Lu2Ta5V3Fe20 in I-4m2
functional: DFT (r2SCAN)
formation energy: 0.0 eV per atom

BiFe2SbO8 in Imm2
functional: r2SCAN+U
formation energy: -1.5 eV per atom

MgAl2SnO6 in P1
functional: DFT (r2SCAN)
formation energy: -2.8 eV per atom

ZrWS5 in Pc
functional: r2SCAN+rVV10
formation energy: -1.2 eV per atom

Ca3Zr4As3 in P4/nbm
functional: DFT (r2SCAN)
formation energy: -0.9 eV per atom

SrTh2H6 in P-3m1
functional: DFT (r2SCAN)
formation energy: -0.6 eV per atom

MnTiTe2 in R-3m
functional: r2SCAN+rVV10
formation energy: -0.6 eV per atom

LiAgFeNbO5 in Pca21
functional: DFT (r2SCAN)
formation energy: -2.0 eV per atom

La3Ag3Al2 in P21/m
functional: DFT (r2SCAN)
formation energy: -0.4 eV per atom

Zr5Al2C3 in R-3m
functional: DFT (r2SCAN)
formation energy: -0.8 eV per atom

Sr3Sc2O6 in Cmcm
functional: hybrid DFT (HSE06)
formation energy: -3.2 eV per atom

PdTiF6 in Fm-3m
functional: DFT (r2SCAN)
formation energy: -2.8 eV per atom

Cu4MgO3 in Pmm2
functional: DFT (r2SCAN)
formation energy: -1.1 eV per atom

V3Mn4Ga in Im-3m
functional: BEEF-vdW
formation energy: -0.2 eV per atom

Ag3VO4 in I-43d, no spin
functional: DFT (r2SCAN)
formation energy: -1.1 eV per atom

TiMn2GeC in Cmcm
functional: DFT (r2SCAN)
formation energy: -0.3 eV per atom

Cu2O(O2) in C2/c
functional: r2SCAN+U
formation energy: -0.5 eV per atom

AuZn2Bi in P63/mmc
functional: r2SCAN+rVV10
formation energy: 0.1 eV per atom

Cu2ZnO2 in P21
functional: DFT (r2SCAN)
formation energy: -0.9 eV per atom

CuSc2O3(TeO3) in Pca21
functional: r2SCAN+rVV10
formation energy: -2.4 eV per atom

CrFe3B3 in Pnma
functional: DFT (r2SCAN)
formation energy: -0.3 eV per atom

AuSn2SiAs3 in Pc
functional: DFT (r2SCAN)
formation energy: 0.0 eV per atom

Ta4Pt5Ge5 in I-4
functional: DFT (r2SCAN)
formation energy: -0.5 eV per atom

Fe4ZrO8 in C2
functional: DFT (r2SCAN)
formation energy: -2.0 eV per atom

Mn2PtAl in I4/mmm
functional: DFT (r2SCAN)
formation energy: -0.6 eV per atom

InMo3F12 in R-3
functional: DFT (r2SCAN)
formation energy: -2.7 eV per atom

Co3B2 in P4/mbm
functional: DFT (r2SCAN)
formation energy: -0.1 eV per atom

Cu2HgRuSe4 in P2/m
functional: r2SCAN+rVV10
formation energy: -0.2 eV per atom

VAs2O6 in P-31m
functional: r2SCAN+U
formation energy: -1.7 eV per atom

FePtBe2 in I4/mmm
functional: DFT (r2SCAN)
formation energy: -0.4 eV per atom

Rb6Co2O7 in P21/c
functional: DFT (r2SCAN)
formation energy: -1.5 eV per atom

AgCuSb2Te2S2 in Pm
functional: vdW-DF3-opt2
formation energy: -0.1 eV per atom